At the r2SCAN+rVV10 level, the reaction Si-CH3 + H2O → Si-OH + CH4 of one molecule with one Si-CH3 bond in a-SiCN:H with 39 at.% H (modeled as Si36N22C28H54) (one bond selected for low ETS, r = 1.87 Å, θ(Si–C–X) = 109°/110°/114°, nearest neighbors of attacked Si: 2 N and 2 C, of leaving C: 3 H and 1 Si) (remark: the glass is a bond-switching model) shows a ZPE correction to the energy of the reactant complex (relative to the isolated molecule and pristine glass) of 0.08 eV, a ΔE_ZPE at the TS (vs. free gas + empty glass) of -0.02 eV and a ΔZPE of reaction (free gas + empty glass → reacted glass + gas-phase by-product) of 0.02 eV. According to r2SCAN+rVV10, the reaction Si-O + H2 → Si-H + H-O of one molecule with one Si-O bond in amorphous organosilicate dielectric (SiCOH) with a CH2 bridge fraction of 0.25 (model composition Si32C16O48H32) (attack on Si bonded to 3 O and 1 C, cleaving one typical 1.62 Å bond to O that bridges 2 Si at 138°) (remark: the glass is a bond-switching model) has a ZPE correction to the energy of the reactant complex (relative to the isolated molecule and pristine glass) of 0.07 eV, a ΔE_ZPE at the TS (vs. free gas + empty glass) of 0.14 eV and a ΔZPE of reaction (vs. free molecule + bare glass) of 0.28 eV. At the r2SCAN+rVV10 level, the reaction Si-C + H2 → Si-H + H-C of one molecule with one Si-C bond in Si40O40N18C10H14 model of amorphous SiOCN with 11 at.% hydrogen (at one 1.83 Å bond picked as typical, with the attacked Si bonded to 1 O, 1 N and 2 C, and the leaving C to 4 Si at angles of 105°, 107° and 117° to the bond) (remark: the glass is a bond-switching model) shows a ZPE correction to the energy of the reactant complex (relative to the isolated molecule and pristine glass) of 0.04 eV and a ΔZPE of reaction (vs. free molecule + bare glass) of 0.25 eV. According to r2SCAN+rVV10, the reaction Si-CH3 + HCl → Si-Cl + CH4 of one molecule with one Si-CH3 bond in hydrogenated amorphous silicon carbide (SiC:H) with 42% H (modelled as Si40C44H60) (at one 1.89 Å bond picked for a low product, with the attacked Si bonded to 4 C, and the leaving C to 3 H and 1 Si at angles of 104°, 109° and 122° to the bond) (remark: the glass is a bond-switching model) has a ZPE correction to the energy of the reactant complex (relative to the isolated molecule and pristine glass) of 0.04 eV and a ΔZPE of reaction (free gas + empty glass → reacted glass + gas-phase by-product) of 0.07 eV. According to r2SCAN+rVV10, the reaction Si-H + NH3 → Si-NH2 + H2 of one molecule with one Si-H bond in a-SiCN:H with 21 at.% H (modeled as Si46N32C26H28) (at a representative 1.49 Å Si–H bond, with the attacked Si coordinated by 1 H, 1 N and 2 C, and the leaving H by 1 Si) (remark: the glass is a bond-switching model; other bonds change too; this glass's gap and easiest reactions may be those of defects) has a ZPE correction to the energy of the reactant complex (relative to the isolated molecule and pristine glass) of 0.12 eV and a ΔZPE of reaction (free gas + empty glass → reacted glass + gas-phase by-product) of -0.17 eV. According to r2SCAN+rVV10, the reaction Si-F + H2O → Si-OH + HF of one molecule with one Si-F bond in fluorosilicate glass (SiOF) with 7% F (modelled as Si36F8O68) (at one 1.59 Å bond picked for a low transition state, with the attacked Si bonded to 1 F and 3 O, and the leaving F to 1 Si) (remark: the glass is a bond-switching model) has a ZPE correction to the energy of the reactant complex (relative to the isolated molecule and pristine glass) of 0.08 eV, a ΔE_ZPE at the TS (vs. free gas + empty glass) of 0.02 eV and a ΔZPE of reaction (free gas + empty glass → reacted glass + gas-phase by-product) of -0.01 eV.